First-principles data

DFT-r2SCAN run on germanium dangling bond with two Ge neighbors and one O neighbor, near the interface between Ge(001) and GeO2, 0.9 Å into the Ge from interface 1, total charge 0, reaction: Ge• + H2O → Ge-OH + H (remark: one path at one site in one model; the released atom ends up bonded, not free; an end point may not be fully relaxed; the path dips below its start; not checked against measurements) finished: energy of the initial state relative to the neutral dangling bond alone and H2O in the gas = 0.01 eV
HISS run on near-interface indium dangling bond (backed by two arsenic atoms and one oxygen atom) in a stack of HfO2 on indium-terminated InAs(001), 0.3 Å into the InAs from interface 1, the upper cation-terminated (001) face of InAs against HfO2, total charge 0, reaction: In• + H2O → In-OH + H (remark: one path at one site in one model; the released atom ends up bonded, not free; an end point may not be fully relaxed; not checked against measurements) finished: energy of the initial state relative to the neutral dangling bond alone and H2O in the gas = -0.34 eV
HISS run on threefold-coordinated Ga with a dangling bond, bonded to two As and one O, near the interface of Al2O3 on the Ga-terminated GaAs(001) surface, 0.8 Å into the GaAs from interface 1, the upper cation-terminated (001) face of GaAs against Al2O3, total charge 0, reaction: Ga• + H2O → Ga-OH + H (remark: one path at one site in one model; the released atom ends up bonded, not free; an end point may not be fully relaxed; not checked against measurements) finished: energy of the initial state relative to the neutral dangling bond alone and H2O in the gas = -0.44 eV
r2SCAN+rVV10 run on Si dangling bond (two Si and one O back bonds) near the interface of HfO2 on Si(001) with a SiO2 interlayer, 0.5 Å into the Si from interface 4, the lower (001) face of Si against SiO2, total charge 0, reaction: Si• + H2O → Si-OH + H (remark: one path at one site in one model; the released atom ends up bonded, not free; not checked against measurements) finished: energy of the initial state relative to the neutral dangling bond alone and H2O in the gas = -1.57 eV, energy of the transition state relative to the neutral dangling bond alone and H2O in the gas = -0.15 eV, energy of the final state relative to the neutral dangling bond alone and H2O in the gas = -1.71 eV
DFT-HSE06 run on silicon dangling bond with two Si neighbors and one O neighbor, near the interface between Si(001) and HfO2, 0.4 Å into the Si from interface 1, the upper (001) face of Si against HfO2, total charge 0, reaction: Si• + H2O → Si-OH + H (remark: one path at one site in one model; the released atom ends up bonded, not free; an end point may not be fully relaxed; the path dips below its start; not checked against measurements) finished: energy of the initial state relative to the neutral dangling bond alone and H2O in the gas = -0.13 eV
DFT-HSE06 run on As dangling-bond centre with one As, one Ga and one In neighbour near the interface of Al2O3 and As-terminated In0.5Ga0.5As(001), 1.4 Å into the In0.5Ga0.5As from interface 2, the lower As-terminated (001) face of In0.5Ga0.5As against Al2O3, total charge 0, reaction: among the atoms of As• + H2O, a step that breaks O-H and forms As-H (remark: one path at one site in one model; the reactants have a lower arrangement; not checked against measurements) finished: energy of the initial state relative to the neutral dangling bond alone and H2O in the gas = -0.72 eV
HISS run on Si dangling bond backed by two C and one N near the nitrided SiO2/4H-SiC(11-20) interface, 0.6 Å into the 4H-SiC from interface 2, total charge 0, reaction: Si• + H2O → Si-OH + H (remark: one path at one site in one model; the bonds that change differ from those named; an end point may not be fully relaxed; the path dips below its start; the reactants have a lower arrangement; not checked against measurements) finished: energy of the initial state relative to the neutral dangling bond alone and H2O in the gas = -0.03 eV
DFT-HSE06 run on Si₂Ge≡Si• centre near the interface of SiO2 on Si0.5Ge0.5(001) pseudomorphically strained to Si, 0.8 Å into the Si0.5Ge0.5 from interface 2, total charge 0, reaction: Si• + H2O → Si-OH + H (remark: one path at one site in one model; the bonds that change differ from those named; the released atom ends up bonded, not free; an end point may not be fully relaxed; not checked against measurements) finished: energy of the initial state relative to the neutral dangling bond alone and H2O in the gas = 0.29 eV, energy of the transition state relative to the neutral dangling bond alone and H2O in the gas = 1.42 eV, energy of the final state relative to the neutral dangling bond alone and H2O in the gas = -0.15 eV